Simulation summary

formula  space group  case  method  remark  surface energy γ [J/m2]
tetragonal Ti4MnRh3  P4/mmm  (110) face, t_film = 10.5 Å  r2SCAN  -  2.22
tetragonal WIr8  I4/mmm  (001) face, t_film = 7.7 Å  r2SCAN+SOC  doubtful: it includes the strain energy of another functional's geometry  3.36
orthorhombic Au5Ag2Al  Pbam  (100) face, t_film = 11.2 Å  r2SCAN  doubtful: it includes the strain energy of another functional's geometry  0.98
trigonal Cs2PbF6  P-3m1  (11-20) face, t_film = 6.4 Å  PBEsol  -  0.23
tetragonal Ta4NbMo5  P4/mmm  (101) face, t_film = 9.4 Å  r2SCAN  -  3.36
monoclinic NiSn6Bi  C2/m  (110) face, t_film = 10.3 Å  LDA  doubtful: it includes the strain energy of another functional's geometry  0.64
orthorhombic hafnium monoboride  Cmcm  (001) face, t_film = 11.2 Å  PBEsol  -  2.96
PtNiGe2  P21/m  (010) surface, 7.2 Å film  HSE06  doubtful: it includes the strain energy of another functional's geometry  1.49